Simulation summary

When the gas-phase reaction SiH3N(C(CH3)(NCH3))(CH3) → SiH3N(C(CH3)(N))(CH3) + CH3 is calculated with a collision-limit estimate on ωB97M-V//PBE0-D3(BJ) with Lindemann falloff (remark: not checked against measurements), the upper-limit log10 k (k in s⁻¹) at 300 °C with 100 Pa of N2 as bath gas is -11.3.
When the gas-phase reaction Ir(hfac)(CO)2 → Ir(CF3)(CO)2 + CF3C(O)CHCO (hfac: hexafluoroacetylacetonate) is calculated with transition-state theory on CCSD(T)//PBE0-D3(BJ) with Lindemann falloff (remark: the same calculation in ωB97M-V missed its lab check on main-group rates; the saddle lies below the separated products; a bond opens before this saddle, over an unknown barrier), the upper-limit log10 k (k in s⁻¹) at 300 °C with 100 Pa of N2 as bath gas is -9.9.